Simulation summary

With rev-vdW-DF2, we obtain for Ir(100) with adsorbed CH2C a shortest adsorbate-to-substrate C–Ir bond distance of 2.15 Å, a C–C bond length in the adsorbate of 1.43 Å and a d_C–H of the adsorbed species of 1.09 Å.